First-principles data

At the r²SCAN level, Ni7PtSi8 (space group P-1) shows a mean imaginary relative permittivity ε″ due to interband transitions in the 800–2500 nm range of 16.2, a mean absorption cross section per unit volume of a small sphere in water at wavelengths from 700 to 1350 nm of 7.5 μm² per μm³ and a mean absorption cross section per unit volume of a small sphere in water at wavelengths from 400 to 700 nm of 13.5 μm² per μm³. At the r²SCAN level, LiCa$_{2}$Ga$_{3}$ (space group Cm) shows a mean imaginary relative permittivity ε″ due to interband transitions in the 800–2500 nm range of 20.5, a mean absorption cross section per unit volume of a small sphere in water at wavelengths from 700 to 1350 nm of 5.4 μm² per μm³ and a mean absorption cross section per unit volume of a small sphere in water at wavelengths from 400 to 700 nm of 16.4 μm² per μm³. At the r²SCAN level, Mn$_{3}$Co$_{4}$Si (space group I4/mmm) shows a mean imaginary relative permittivity ε″ due to interband transitions in the 800–2500 nm range of 31.3, a mean absorption cross section per unit volume of a small sphere in water at wavelengths from 700 to 1350 nm of 7.72 μm² per μm³ and a mean absorption cross section per unit volume of a small sphere in water at wavelengths from 400 to 700 nm of 7.5 μm² per μm³. At the r²SCAN level, Ti5Ge2Sb2 (space group Cmce) shows a mean imaginary relative permittivity ε″ due to interband transitions in the 800–2500 nm range of 35.9, a mean absorption cross section per unit volume of a small sphere in water at wavelengths from 700 to 1350 nm of 6.5 μm² per μm³ and a mean absorption cross section per unit volume of a small sphere in water at wavelengths from 400 to 700 nm of 13.8 μm² per μm³.